DFT results

crystal & symmetry & case & method & frequency below which heat is carried in 100 nm grains (50%) [cm-1] & frequency below which heat is carried in 100 nm grains (90%) [cm-1] \\
\hline
rutile MnF2 & P42/mnm & at 300 K & r2SCAN+U & 96 & 226 \\